Simulation summary

Within MACE-MPA-0 (machine-learned potential), orthorhombic Hf3MoC4 in Cmmm (remark: without LO-TO splitting) is found to have a highest optical phonon frequency at Γ of 718 cm-1.
monoclinic Mo3S5Te in Cm was studied in r²SCAN+D3(BJ) (remark: without LO-TO splitting), where its highest optical phonon frequency at Γ equals 450 cm-1.
Within PET-MAD-S 1.6 (machine-learned potential), rhombohedral ordered Sr0.5Ba0.5F2 in R-3m (remark: without LO-TO splitting) is found to have a highest optical phonon frequency at Γ of 305 cm-1.
rhombohedral Ga7P3As2Sb2 in R3m (+1.2% [11-20]/[0001] shear strain) was studied in r2SCAN (remark: without LO-TO splitting), where its highest optical phonon frequency at Γ equals 366 cm-1.
inverse perovskite Ti3InN (under uniaxial strain of +3% in the [001] direction) was studied in MACE-MPA-0 (machine-learned potential) (remark: without LO-TO splitting), where its highest optical phonon frequency at Γ equals 367 cm-1.
Within PET-MAD-S 1.6 (machine-learned potential), monoclinic Mg2NaInSe4 in Cm (remark: without LO-TO splitting) is found to have a highest optical phonon frequency at Γ of 302 cm-1.
Within PBEsol, cubic RbK2P in Fm-3m (remark: without LO-TO splitting) is found to have a highest optical phonon frequency at Γ of 133 cm-1.
orthorhombic Ga3AlP3Sb in Amm2 was studied in PBEsol (remark: without LO-TO splitting), where its highest optical phonon frequency at Γ equals 392 cm-1.
Within MACE-MPA-0+D3(BJ) (machine-learned potential), monoclinic RuO4 in C2/c (under 3 GPa) (remark: without LO-TO splitting) is found to have a highest optical phonon frequency at Γ of 944 cm-1.
cubic W in Pm-3n (under uniaxial strain of -0.5% in the [110] direction) was studied in HSE06 (remark: without LO-TO splitting), where its highest optical phonon frequency at Γ equals 250 cm-1.
tetragonal TaHfMoRh in P4mm was studied in HSE06 (remark: without LO-TO splitting), where its highest optical phonon frequency at Γ equals 244 cm-1.
InCu2Sb in R-3m was studied in PET-OMat-S (machine-learned potential) (remark: without LO-TO splitting), where its highest optical phonon frequency at Γ equals 155 cm-1.
monoclinic Li2AcBSe3S in Cm was studied in r2SCAN (remark: without LO-TO splitting), where its highest optical phonon frequency at Γ equals 626 cm-1.
Within r2SCAN, CdHgZn3S5 in R3m (remark: without LO-TO splitting) is found to have a highest optical phonon frequency at Γ of 341 cm-1.
Within EAM (force field), monoclinic PdAu2 in C2/m (remark: without LO-TO splitting) is found to have a highest optical phonon frequency at Γ of 154 cm-1.
Within PBEsol, monoclinic Ca2VAsO7 in Cm (under uniaxial strain of +1% in the [100] direction) (remark: without LO-TO splitting) is found to have a highest optical phonon frequency at Γ of 910 cm-1.